First-principles data

Q: What does r2SCAN+rVV10 with HSE06 band edges give for hexagonal hafnium(0001) on top of rhombohedral aluminum carbide (0001) (remark: this method failed a lab check: a barrier's change between two metals on one substrate)?
A: The electron barrier is 1.12 eV and the hole barrier is 1.02 eV.

Q: What does r2SCAN+rVV10 give for orthorhombic BiTi8O7(010) grown on fcc copper(111)?
A: The work of separation is 1.98 J/m², the shortest distance across is 2.56 Å and the contact potential is -1.68 eV.

Task: estimate the GGA-PBEsol result for the (001) surface of Sc3Ga4 [Immm].
Answer: work function 2.8 eV

Q: What does r2SCAN+rVV10 with HSE06 band edges give for cubic MgRh2O4(100)/tetragonal silver gallium sulfide (101)?
A: The valence offset (film less substrate) is -0.883 eV and the conduction offset (film less substrate) is -0.0370 eV.

Q: What does HSE06 with spin–orbit coupling give for In0.8125Ga0.1875As0.5P0.5/In0.4375Al0.1875Ga0.375As on InP(001)?
A: The electron barrier from the first layer into the second is 0.0784 eV, the hole barrier from the first layer into the second is -0.0986 eV, the computed first layer's gap is 0.938 eV and the computed second layer's gap is 0.918 eV.

Q: What does r2SCAN+rVV10 give for cubic titanium nitride (100) grown on cubic barium zirconate (100), coincidence cell 2 (remark: this method failed a lab check: work of separation)?
A: The work of separation is 0.912 J/m².

Q: What does r2SCAN+rVV10 give for a vertical tin monoxide/WSi2N4 heterostructure of monolayers?
A: The binding energy is 13.6 meV/Å², the spacing is 3.78 Å and the interface dipole is 0.146 eV.

Q: What does r2SCAN+rVV10 give for Fm-3m Pt(111) on P6222 NbGe2(0001)?
A: The work of separation is 4.57 J/m², the shortest distance across is 2.43 Å and the contact potential is 1.45 eV.